Mo(110)-(2×1) with 0.5 ML of O in threefold hollow sites, C atom (in C8H10O2Ru; bonded to O and Ru) of reacted tricarbonyl(2,3-dimethylbutadiene)ruthenium (split into C8H10O2Ru (on Mo and O) and CO (on Mo)), areal coverage of 0.89 per square nanometer | r2SCAN ΔSCF on r2SCAN+rVV10 geometries (remark: not checked against measurements; other products may be lower) | core-level C 1s binding-energy shift (relative to C bonded to O and Ru in gaseous Ru(dmbd)(CO)3, after adding the adsorbate-free surface's work function) -1.47 eV | initial-state part of the C 1s shift (relative to C bonded to O and Ru in gaseous Ru(dmbd)(CO)3, after adding the adsorbate-free surface's work function) 0.88 eV | final-state (screening) part of the C 1s shift (relative to C bonded to O and Ru in gaseous Ru(dmbd)(CO)3, after adding the adsorbate-free surface's work function) -2.35 eV
bixbyite In₂O₃ (space group Ia3̄), N interstitial, most favourable atomic arrangement for each defect charge | DFT (r2SCAN) (remark: the supercell may bias an open shell's anisotropy; not checked against measurements) | slope of the formation energy with tensile biaxial strain in the (001) plane (charge +1, Fermi level at the valence band top, minimum over orientations) -130 meV/% | slope of the formation energy with tensile biaxial strain in the (001) plane (charge +1, Fermi level at the valence band top, maximum over orientations) -87 meV/% | slope of the formation energy with tensile strain under uniaxial stress along [110] (charge +1, Fermi level at the valence band top, minimum over orientations) -87 meV/% | slope of the formation energy with tensile strain under uniaxial stress along [110] (charge +1, Fermi level at the valence band top, maximum over orientations) -1 meV/%
a-InGaZnO (In:Ga:Zn = 2:2:1), O atom (bonded to 2 In and 1 Ga; 2.55 Å from the defect) at interstitial H (charge -1; as H on metal; nearest metals Ga at 1.8 Å, In at 1.9 Å, Ga at 2.8 Å, In at 3.1 Å and In at 3.3 Å) | DFT (r2SCAN) (remark: such values missed their lab check; a learned potential made the glass; usually not the lowest form at this charge) | quadrupole coupling C_Q of ¹⁷O 5.27 MHz | field-gradient asymmetry η 0.32
gas-phase reaction PCl2(OMe) → PCl2 + OMe | ωB97M-V//PBE0-D3(BJ) (remark: not checked against measurements) | bond dissociation enthalpy at 298 K 364.6 kJ/mol | Gibbs energy of reaction at 298 K and 1 bar 313 kJ/mol | Gibbs energy of reaction at 500 K and 1 bar 277 kJ/mol | Gibbs energy of reaction at 700 K and 1 bar 242 kJ/mol
ZrO₂ with the monoclinic P21/c structure, Sr acceptors on 3.12% of the cation sublattice, O-site vacancies (1.56%) providing charge compensation, relaxed lattice parameters and positions (zero stress), one Zr₃₁SrO₆₃ SQS, no configurational averaging | HSE06 on r2SCAN+rVV10 geometries (remark: not checked against measurements) | energy relative to the polar Pca21 phase -50.2 meV per formula unit
α-quartz SiO₂, complex formed by a P atom occupying a Si lattice site and a Mg atom occupying a Si lattice site, net charge -1 e | DFT (r2SCAN) (remark: such values missed their lab check) | initial-state O 1s binding-energy shift from the perfect crystal (one atom 0.7 Å from the defect's centre) -1.15 eV | initial-state O 1s binding-energy shift from the perfect crystal (one atom 2.3 Å from the defect's centre) 0.52 eV | initial-state O 1s binding-energy shift from the perfect crystal (one atom 2.4 Å from the defect's centre) -3.19 eV | initial-state O 1s binding-energy shift from the perfect crystal (one atom 2.6 Å from the defect's centre) 0.56 eV | initial-state O 1s binding-energy shift from the perfect crystal (one atom 2.8 Å from the defect's centre) -3.26 eV | initial-state O 1s binding-energy shift from the perfect crystal (one atom 2.9 Å from the defect's centre) 0.54 eV
a-InGaZnO (In:Ga:Zn = 5:1:3), In atom (bonded to 6 O; 3.46 Å from the defect) at an O vacancy (charge 0; the missing O was bonded to 3 In and 1 Ga; nearest metals In at 2.0 Å, In at 2.1 Å, In at 2.3 Å, Ga at 2.6 Å and In at 3.5 Å) | DFT (r2SCAN) (remark: such values missed their lab check, which had only other elements; a learned potential made the glass; it may ionize in a larger cell) | quadrupole coupling C_Q of ¹¹⁵In -152 MHz | field-gradient asymmetry η 0.72
m-HfO₂, Ca atom occupying a Hf lattice site, spin state with total moment 1 μB for defect charge -1 and 0 μB for defect charge -2 | HISS (remark: one charge is never the lowest (negative U); the host also self-traps holes; from an extrapolated curve; such barriers missed their lab check, and real ones can be far lower) | classical capture barrier from the configuration-coordinate curves (hole capture at charge -2) 0.00 eV | Marcus capture barrier (hole capture at charge -2) 0.00 eV
Ta (space group Im-3m), free-standing 1.52 nm diameter [100] nanowire, 33 atoms per repeat | DFT (r2SCAN) (remark: this method missed its lab check on elements' work functions) | work function 4.08 eV
zircon-type HfSiO₄, W interstitial | DD-RSH-CAM (remark: a lower state may be missing; spin-orbit coupling matters here, and is left out; less sure for a partly filled d or f shell; an unsure finite-size correction; this method missed its lab check) | transition level above valence band (+6/+5) 2.33 eV | transition level below conduction band (+6/+5) 6.53 eV
a-InGaZnO (In:Ga:Zn = 3:1:2), O atom (neighbours Ga at 1.82 Å (which has 4 O), In at 2.12 Å (5 O), In at 2.20 Å (6 O); 3.98 Å from the defect) at interstitial H (charge -1; as H on metal; nearest metals In at 1.8 Å, In at 2.0 Å, In at 2.8 Å, In at 3.0 Å and In at 3.4 Å) | LAK on r2SCAN geometries (remark: such values missed their lab check; a learned potential made the glass; usually not the lowest form at this charge; includes a lasting rearrangement of the glass) | quadrupole coupling C_Q of ¹⁷O 4.67 MHz | field-gradient asymmetry η 0.19
ZrC (space group Fm-3m), (100) surface, 16.5 Å slab, relaxed in the 1×1 cell, cut between atomic planes 2.36 Å apart, with Zr and C outermost on both sides, for the C atom 2.31 Å below the outermost atom | DFT (r2SCAN) | outward displacement from the bulk site 0.02 Å | lateral displacement from the bulk site 0.00 Å | Bader charge -2.00 e | shortest C-Zr distance 2.253 Å
SiI₂* on Si-terminated Mo₃Si(110) | RPBE//rev-vdW-DF2 (remark: the same calculation in rev-vdW-DF2 missed its lab check; some starts fell apart, so it may be short-lived) | adsorption energy (negative if bound) -1.82 eV | formation energy (against HI(g), SiH4(g) and H2(g)) -1.84 eV
(0001) face of SiC (4H polytype) bearing one OH per uppermost Si atom, F atom (bonded to Hf) of intact adsorbed HfF4, areal coverage of 1.02 per square nanometer | HSE06 ΔSCF on r2SCAN+rVV10 geometries (remark: not checked against measurements; an idealized termination) | core-level F 1s binding-energy shift (relative to F bonded to Hf in gaseous HfF4) -3.96 eV
bare TiN(100) surface, reaction [C4H7O]* + Ru(EtCp)(dmpd) → dmpd* + [C4H7O]Ru(EtCp)* (Ru(EtCp)(dmpd) = (2,4-dimethylpentadienyl)(ethylcyclopentadienyl)ruthenium) at a full inhibitor layer of butanal (bound by butanal → C4H7O* + ½ H2; 5.6 per nm²), less one molecule per cell,, lateral cell area 1.78 nm², under 10 Pa of gas | transition-state theory on r2SCAN+rVV10 (remark: not checked against measurements; a structure isn't fully relaxed; from a constrained structure, not a true saddle; with estimated vibrations) | Arrhenius activation energy of the reaction from the adsorbed state (250 °C) 4.83 eV | log10 of the prefactor of the reaction from the adsorbed state in s⁻¹ (250 °C) 13.6 | log10 of the rate constant of the reaction from the adsorbed state in s⁻¹ (250 °C) -33.0 | log10 of the reaction probability per collision (250 °C) -45.3
cubic Cu (space group Fm3̄m), freestanding 3.04 nm thick membrane with (100) surface orientation, made, thickness of 17 atomic planes | DFT (r2SCAN) (remark: not checked against measurements) | excess energy over the bulk crystal (0 K) 0.080 eV/atom | excess energy per nominal surface area (0 K) 1.71 J/m²
trigonal SrAl₂H₂ (space group P3̄m1), r2SCAN lattice parameters and atomic positions | r2SCAN + spin-orbit coupling + Boltzmann transport with a constant mean free path (remark: the same calculation in r2SCAN missed its lab check; the mean Hall coefficient's sign depends on the scattering that is assumed) | ordinary weak-field Hall coefficient at 295 K (negative if electron-like) (field along a) -93.6 ×10⁻¹⁰ m³/C | ordinary weak-field Hall coefficient at 295 K (negative if electron-like) (field along c) 35.0 ×10⁻¹⁰ m³/C | ordinary weak-field Hall coefficient at 295 K (negative if electron-like) (averaged over directions) -50.7 ×10⁻¹⁰ m³/C
gas-phase dissociation Ru(allyl)I(CO) → Ru(allyl)I + CO | r2SCAN-D4//ωB97X-D3(BJ) (remark: not checked against measurements) | bond dissociation energy at 0 K 2.39 eV
Cl on Se's site in free-standing monolayer WSe2 (2H) under 2% biaxial tension | hybrid DFT (HSE06) | most stable charge with Fermi level in mid gap 1 e | highest stable charge 1 e | lowest stable charge 0.00 e
hydroxylated α-Al2O3(0001), with 15.3 bridging OH per nm², surface O atom (bonded to 2 Al, and to Si of the adsorbate; accepting an H bond from O; 0.2 Å above the adsorbate-free surface's top heavy atom) beside the adsorbed product of the step O-H* + SiHCl3 → O-SiHCl2* + HCl, coverage 0.73 per nm² | r2SCAN on r2SCAN+rVV10 geometries (remark: the product may have lower forms) | Bader charge of O (ground state) -1.62 e | Bader charge of O (with the core hole, counting its charge) -0.93 e
bismuth adatom on free-standing single-layer 1T-HfSe₂ | hybrid DFT (HSE06) (remark: not checked against measurements) | binding energy of the free neutral atom to the sheet (positive if bound) 0.14 eV
HfF₄(100) plus one HfF₄ unit, reaction Hf* + 4 F* + 3 HBr(g) → HfFBr3(g) + 3 HF(g) at the added Hf atom (originally bonded to 6 F), simulation cell with a 1.52 nm² cross-section parallel to the surface | r2SCAN+rVV10 (remark: this method missed its lab check on which materials etch) | overall reaction energy per atom removed 2.67 eV
Mg-doped tetragonal (P42/nmc) ZrO₂ with Mg on 3.12% of cation sites and compensating vacancies on 1.56% of O sites, epitaxially strained to the (111) plane of the polar phase at 0% biaxial strain, in its own lowest-energy orientation, single Zr₃₁MgO₆₃ SQS | DFT (PBEsol) (remark: not checked against measurements) | theoretical band gap (counting any defect levels) 3.94 eV
N dangling bond (backed by two Si) near the interface of Si₃N₄ on the polar faces of Al₀.₂₅Ga₀.₇₅N, 3.3 Å into the amorphous Si3N4 from interface 1, the metal face, (0001), of Al0.25Ga0.75N against Si3N4, total charge 0, reaction: N• + H2 → N-H + H | LC-ωPBE (remark: one path at one site in one model; not checked against measurements) | forward barrier 0.33 eV | reverse barrier 1.03 eV | reaction energy (final less initial state) -0.70 eV